Calculated properties

Within r2SCAN, HfFeRhGa(110) in F-43m, #216 (terminated by HfFeRhGa over HfFeRhGa) is found to have a magnetic moment within the atomic spheres of the uppermost Fe atoms of 2.64 μ_B.